Computed values

Q: What does ωB97X-D3(BJ) give for gaseous Cr(OH)⁺ (quintet, cation of: hydroxochromium)?
A: The internuclear separation R(Cr–O) is 1.742 Å.

Q: What does PBE0-D3(BJ) give for gaseous CrO2F2?
A: The r(Cr-O) between the central atom and the ligand is 1.535 Å, the r(Cr-F) between the central atom and the ligand is 1.698 Å, the q(Cr) of the central atom, IAO is 1.63 e and the Q_Bader of the central Cr is 2.29 e.

Q: What does PBE0-D3(BJ) give for gaseous CrO2Me2?
A: The r(Cr-O) between the central atom and the ligand is 1.546 Å, the r(Cr-C) between the central atom and the ligand is 1.959 Å, the q(Cr) of the central atom, IAO is 1.39 e and the Q_Bader of the central Cr is 1.90 e.

Task: estimate the ωB97X-D3(BJ) result for gaseous CrO (name: chromium monoxide).
Answer: internuclear separation R(Cr–O) 1.597 Å

Q: What does PBE0-D3(BJ) give for gaseous CrO2H2?
A: The r(Cr-O) between the central atom and the ligand is 1.535 Å, the r(Cr-H) between the central atom and the ligand is 1.570 Å, the q(Cr) of the central atom, IAO is 1.23 e and the Q_Bader of the central Cr is 1.83 e.

Task: estimate the PBE0-D3(BJ) result for gaseous CrO2(NMe2)2.
Answer: r(Cr-O) between the central atom and the ligand 1.561 Å, r(Cr-N) between the central atom and the ligand 1.799 Å, q(Cr) of the central atom, IAO 1.39 e and Q_Bader of the central Cr 2.06 e